* As1 Si1 W1 (space group P4/nmm), with the lattice vectors of NbSiAs: DFT-PBE density of states N(E) averaged over approximately EF ± 0.2 eV 0.530 states/eV per atom
* Ag4TiSe2S2 (space group P-421m): DFT (LDA) average volume per atom 21.3 Å³ per atom
* ordered In0.75Al0.25Sb (space group Cm): optB88-vdW theoretical Eg 0.00 eV
* As1 F1 Hg2 (space group R3m): PET-MAD-S 1.6 (machine-learned potential) (remark: without LO-TO splitting) highest Γ-point phonon frequency 213 cm-1
* Hg3SeTe2 (space group P-3m1), at 1 GPa: PW91 (remark: doubtful) density of states N(E) averaged over approximately EF ± 0.2 eV 0.511 states/eV per atom
* Al1 Ga1 In5 N7 (space group R3m): DFT-r2SCAN theoretical Eg 0.23 eV
* ordered MgS0.5Se0.5 (space group P3m1), P = 4 GPa: DFT-PBE volume change -6.727 %
* ordered Mg0.5Zn0.5O (space group P3m1), ordered, space group P3m1, 33% unlike pairs: MACE-MPA-0 (machine-learned potential) ΔEf -2.16 eV per atom
* wurtzite GaN (space group P63mc), +3% biaxial strain in the (11-20) plane: MACE-MPA-0+D3(BJ) (machine-learned potential) lowest optical phonon frequency at Γ (imaginary shown as negative) 133.9 cm-1
* Ir3Ge7-type Mo3Sb7, P = 4 GPa: WC (remark: doubtful) density of states N(E) averaged over approximately EF ± 0.4 eV 0.713 states/eV per atom
* Ge1 Mg2 N4 Sn1 (space group Pc), ε_biax = +1.5% in the (100) plane, all other strains zero: mBJ average electron effective mass 0.28 m_e
* Ni1 O1 (space group P4/nmm): DFT (LDA) density of states N(E) averaged over approximately EF ± 0.4 eV 0.907 states/eV per atom, highest zone-center phonon frequency of the computed cell 637.1 cm-1